Calculated properties

TASK gives monoclinic MgTl₂SiTe₂Se₂ (C2) a m_e* of 0.38 m0.
r²SCAN gives orthorhombic Ca₂CdSbBi (Cmc2₁) a m_e* of 0.30 m0.
LMBJ gives triclinic Al₅Ga₃N₄P₄ (P1) a m_e* of 0.47 m0.
LDA predicts that cubic MgTiIrGa (F4̄3m) has a m_e* of 0.89 m0.
PBEsol predicts that Mg2Cd2S3Se (Amm2) has a m_e* of 0.18 m0.
r²SCAN+rVV10 gives a sheet of rhombohedral Cu₂SnCl₆ (R3̄) (1-layer) a m_e* of 0.55 m0.
PBEsol predicts that La2TaNbO8 (C2) (remark: doubtful) has a m_e* of 2.32 m0.
r²SCAN gives BaSrSn4O6 (Amm2) a m_e* of 0.21 m0.
N12 predicts that Cd6Se5Te (P31m) has a m_e* of 0.06 m0.
LDA predicts that a sheet of monoclinic Bi₂Sb₂STe₅ (Cm) (1-layer) has a m_e* of 0.10 m0.
r²SCAN+D3(BJ) gives monoclinic Hf₄ZrSSe₉ (Cm) (remark: doubtful) a m_e* of 0.53 m0.
r²SCAN predicts that rhombohedral KMg₂Cd₂As₃ (R3̄m) has a m_e* of 0.07 m0.
HSE06+D3(BJ) predicts that monoclinic Hf₂ZrSn₂S₁₀ (Cm) has a m_e* of 0.52 m0.
N12 gives Sc5AgSe4S4 (Imm2) a m_e* of 0.63 m0.
HISS+SOC gives monoclinic Sb₂SSeI₂ (Pm) a m_e* of 0.26 m0.
HSE06+D3(BJ) predicts that triclinic Zr₄I₄Br₃Cl (P1) (remark: doubtful) has a m_e* of 0.64 m0.
r²SCAN predicts that LaScO2S (Cmcm) has a m_e* of 0.85 m0.
r²SCAN gives rhombohedral CsLi₃Ta₃NbS₁₂ (R3̄) (remark: doubtful) a m_e* of 0.13 m0.
r²SCAN+rVV10 gives tetragonal Fr₂SnI₄ (I4/mmm) a m_e* of 0.18 m0.
PBEsol predicts that orthorhombic KSnH (Ama2) has a m_e* of 0.42 m0.
r²SCAN gives monoclinic Ag₄SiGeTe₆ (Cm) (remark: doubtful) a m_e* of 0.09 m0.
PBEsol predicts that tetragonal Na₂RaSnSe₄ (I4̄2m) has a m_e* of 0.22 m0.
AM05 gives La2InGaO6 (C2/m) a m_e* of 0.43 m0.
r²SCAN predicts that orthorhombic Li₄OBrCl (Cmcm) has a m_e* of 0.51 m0.
AM05 gives tetragonal Sr₂SiO₄ (I4/mmm) (remark: doubtful) a m_e* of 0.55 m0.
MS-B86bl gives a sheet of monoclinic InAt₃ (C2/m) (2-layer slab) (remark: doubtful) a m_e* of 1.03 m0.
HSE06 gives cubic IrSbTe (P2₁3) a m_e* of 0.84 m0.
r²SCAN predicts that Cs2RuF2Br4 (I4/mmm) (remark: doubtful) has a m_e* of 6.09 m0.
HISS gives rhombohedral Li₄SrAs₂ (R3̄m) a m_e* of 0.38 m0.
PBEsol gives monoclinic La₄N₂O₃ (C2/m) a m_e* of 1.08 m0.
TASK predicts that AlGa3Ge4Se4 (Pm) has a m_e* of 0.21 m0.
optB88-vdW predicts that InMnI3 (C2/m) (remark: not the ground state) has a m_e* of 3.12 m0.